In experiments on LaCrO3 (perovskite, Pnma), the ordered moment is 2.8 μB (for Cr). Within r2SCAN+rVV10, orthorhombic lanthanum chromite ((110)-layered antiferromagnetic order) is found to have a largest atomic spin magnetic moment of 2.344 μB.
NbZr₂TiO₈ in P-4m2, No. 115 was studied in r²SCAN, where its largest atomic spin magnetic moment equals 0.429 μB.
Mn₄Fe₈Ge₃Si in R-3m, No. 166 was studied in GGA-PBE, where its largest atomic spin magnetic moment equals 2.610 μB.
Within GGA-PBEsol, Nd₂AlGaO₆ in R-3, No. 148 (under biaxial strain of +3% in the (0001) plane, other dimensions fixed) is found to have a largest atomic spin magnetic moment of 2.837 μB, a strain energy per atom of 26.13 meV/atom and a mean in-plane stress (negative in compression) of 12.55 GPa.